We ran DFT-PBEsol on SrAl [I4/mmm] and found that its N(E) within ~0.2 eV of E$_{F}$ is 0.706 states/eV per atom. We ran DFT-r2SCAN on Li$_{3}$Tl [Fm$\bar{3}$m] (+0.5% (111) biaxial strain) and found that its N(E) within ~0.2 eV of E$_{F}$ is 0.366 states/eV per atom, its mean Fermi speed is 9.050 10⁵ m/s, its strain energy per atom is 0.180 meV per atom and its direction-averaged in-plane stress σ$_{ip}$ (positive for tension) is 0.305 GPa. We ran rMS-RPBEl on MnCoAl [P4/nmm] and found that its N(E) within ~0.2 eV of E$_{F}$ is 0.782 states/eV per atom, its spin polarisation near the Fermi level is -27.03 % and its maximum local spin moment is 1.518 Bohr magnetons. When Er2BiN2 [I4/mmm] is calculated with PBEsol+SOC, the N(E) within ~0.2 eV of E$_{F}$ is 2.651 states/eV per atom, the maximum local spin moment is 2.560 Bohr magnetons and the maximum absolute local orbital moment is 3.180 Bohr magnetons. We ran DFT (LDA) on ZrAl3-type Pd$_{3}$In [I4/mmm] ([001] axis strained by +2%, remaining dimensions unchanged) and found that its N(E) within ~0.2 eV of E$_{F}$ is 0.430 states/eV per atom. We ran rev-vdW-DF2 on FePd$_{2}$Cu [P4/mmm] (uniaxial strain ε = +1.5% along [001]) and found that its N(E) within ~0.2 eV of E$_{F}$ is 0.691 states/eV per atom, its mean Fermi speed is 4.411 10⁵ m/s, its spin polarisation near the Fermi level is -50.88 %, its maximum local spin moment is 2.943 Bohr magnetons, its strain energy per atom is 0.642 meV per atom and its uniaxial stress σ (positive in tension) is 1.262 GPa. We ran sX-LDA on Cu3Au-type Pt$_{3}$Ti (remark: doubtful) and found that its N(E) within ~0.2 eV of E$_{F}$ is 0.168 states/eV per atom. We ran DFT-HSE06 on Zr$_{2}$TaSn [Cmcm] and found that its N(E) within ~0.2 eV of E$_{F}$ is 0.654 states/eV per atom. When Hf$_{2}$RhAu$_{3}$ [P4mm] (uniaxial strain ε = -1% along [110]) is calculated with DFT-HSE06, the N(E) within ~0.2 eV of E$_{F}$ is 0.350 states/eV per atom, the strain energy per atom is 1.494 meV per atom and the uniaxial stress σ (positive in tension) is -2.729 GPa. We ran DFT-PBEsol on TaCoGe [P63mc] (remark: doubtful: the average over energy may be far from the value at the Fermi level itself, and can even change the other way) and found that its N(E) within ~0.2 eV of E$_{F}$ is 0.277 states/eV per atom. We ran DFT-PBEsol on TiAgB [Cmcm] and found that its N(E) within ~0.2 eV of E$_{F}$ is 0.403 states/eV per atom. When MgIr$_{3}$ [Imm2] (12 GPa) is calculated with DFT-HSE06, the N(E) within ~0.2 eV of E$_{F}$ is 0.330 states/eV per atom and the mean Fermi speed is 7.522 10⁵ m/s. When TiPtAu2 [P4/mmm] is calculated with LAK (remark: doubtful: it relaxed to a cell whose proportions differ from the given one's by over 8%), the N(E) within ~0.2 eV of E$_{F}$ is 0.641 states/eV per atom, the mean Fermi speed is 3.647 10⁵ m/s, the spin polarisation near the Fermi level is 29.11 % and the maximum local spin moment is 1.188 Bohr magnetons. When WMo$_{2}$ [P$\bar{1}$] (+3% (010) biaxial strain) is calculated with DFT-r2SCAN, the N(E) within ~0.2 eV of E$_{F}$ is 0.540 states/eV per atom, the strain energy per atom is 40.79 meV per atom and the direction-averaged in-plane stress σ$_{ip}$ (positive for tension) is 13.18 GPa. We ran PBEsol+SOC on MgGa$_{2}$ [P6/mmm] and found that its N(E) within ~0.2 eV of E$_{F}$ is 0.305 states/eV per atom and its mean Fermi speed is 13.04 10⁵ m/s. When AuLi [P2$_{1}$3] (keeping the AuZn lattice) is calculated with DFT-HSE06, the N(E) within ~0.2 eV of E$_{F}$ is 0.214 states/eV per atom.